Simulation summary

Ti$_4$TaRu$_3$Al$_2$ (space group P4mm)
functional: MACE-MPA-0 (machine-learned potential)
E$_{form}$: -0.50 eV per atom